DFT results

| compound | space group | system | theory | remark | result |
|---|---|---|---|---|---|
| magnesium boron nitride (Mg3BN3) | P4/mmm, tetragonal | +2.4% strain along [110], no Poisson relaxation | DFT-LDA | - | computed Eg (direct) 0.369 eV |
| Ag2CuIn | I4/mmm, tetragonal | cell parameters taken from Pd2CuIn | PET-OMat-S (machine-learned potential) | without LO-TO splitting | highest optical phonon frequency at Γ 206 cm⁻¹ |
| MgTiCu4In2 | P4/mmm, tetragonal | - | HSE06 hybrid DFT | - | formation energy per atom -0.14 eV per atom |
| LiCd2InTe2Se2 | Fmm2 | - | PET-MAD-S 1.6+D3(BJ) (machine-learned potential) | - | isotropic shear modulus μ (Hill approximation) 14.34 GPa; polycrystalline Young's modulus (Hill) 38.07 GPa; highest zone-center phonon frequency of the computed cell 339.3 cm⁻¹; formation energy referenced to the I-42m phases of LiCd2InTe4 and LiCd2InSe4 12.41 meV atom⁻¹; isotropic Poisson ratio (VRH) 0.327; speed of sound (longitudinal, polycrystalline) 3.258 km/s |
| CdTa3B8 | P6/mmm | - | PET-OMat-S (machine-learned potential) | without LO-TO splitting | highest optical phonon frequency at Γ 834 cm⁻¹ |
| SnGe2Si2 | Cm, monoclinic | - | HISS | - | electron effective mass 0.24 mₑ |
| La4Ni3PtBi4 | P-43m | - | mTASK | - | mh* (harmonic average over directions) 0.085 mₑ |
| Ba2TiOS3 | Immm, orthorhombic | - | r2SCAN+D3(BJ) | - | volume per atom 22.3 Å^3/atom |
| Ta3In | P63/mmc, hexagonal | - | DFT (PBEsol) | - | density of states N(E) averaged over approximately EF ± 0.2 eV 1.359 states/eV per atom |
| Cs2K2Cd4As3P | Cm, monoclinic | - | vdW-DF2 | doubtful: it includes the strain energy of another functional's geometry | formation energy per atom -0.51 eV per atom |
| In3Al2N2P3 | R3m, rhombohedral | [1-100] axis strained uniaxially by -1.2% | r2SCAN+D4 | - | strain energy 0.893 meV atom⁻¹; uniaxial tensile stress (negative in compression) -1.371 GPa |
| V5Pd | Cmmm, orthorhombic | - | MEAM (force field) | doubtful: it relaxed to a cell whose proportions differ from the given one's by over 8%; without LO-TO splitting | highest optical phonon frequency at Γ 285 cm⁻¹ |
| InGa3P3As | Amm2 | -1% uniaxial strain along [001] | MACE-MPA-0+D3(BJ) (machine-learned potential) | without LO-TO splitting | highest optical phonon frequency at Γ 362 cm⁻¹ |
| Nb2Pd3 | Immm, orthorhombic | [010] axis strained uniaxially by +3% | WC | - | density of states N(E) averaged over approximately EF ± 0.2 eV 0.737 states/eV per atom |
| RuPt | P4/mmm, tetragonal | sheared by +5.4% between the [100] and [001] axes | optB88-vdW | - | density of states N(E) averaged over approximately EF ± 0.2 eV 1.475 states/eV per atom; ⟨vF⟩ 4.431 10⁵ m/s; strain energy 26.04 meV atom⁻¹; τ 10.15 GPa |
| TaZn2Sb | I-4m2, tetragonal | - | HSE06 hybrid DFT | - | density of states N(E) averaged over approximately EF ± 0.2 eV 0.105 states/eV per atom |